Computed values

Task: estimate the r2SCAN result for the (010) surface of wolframite-type MgMoO4 (P2/c) (11.4 Å film).
Answer: surface energy γ 0.6 J/m^2

Task: estimate the PBEsol result for the (11-20) facet of GaHf2N (R-3m, No. 166) (7.9 Å thick layer).
Answer: surface energy γ 2.1 J/m^2

Task: estimate the HISS result for the (110) surface of MgZrPdZn (F-43m) (9.2 Å film) (remark: doubtful: it includes the strain energy of another functional's geometry).
Answer: surface energy γ 1.5 J/m^2

Task: estimate the EAM (force field) result for the (10-10) surface of TiCu2Al (P63/mmc) (7.1 Å film).
Answer: surface energy γ 1.5 J/m^2

Q: What does HSE06 give for the (010) facet of Mo3V3W2 (Immm, No. 71) (8.7 Å thick layer) (remark: doubtful: it includes the strain energy of another functional's geometry)?
A: The surface energy γ is 3.2 J/m^2.

Q: What does SevenNet-0 (machine-learned potential) give for the (11-20) facet of CuNiSn6 (R-3, No. 148) (9.3 Å thick layer)?
A: The surface energy γ is 0.5 J/m^2.

Q: What does r2SCAN give for the (010) facet of Co3FePd3 (Imm2, No. 44) (7.1 Å thick layer)?
A: The surface energy γ is 2.0 J/m^2.

Task: estimate the HISS+SOC result for the (010) surface of SrMg2O3 (Immm) (4.1 Å film) (remark: doubtful: it includes the strain energy of another functional's geometry).
Answer: surface energy γ 1.0 J/m^2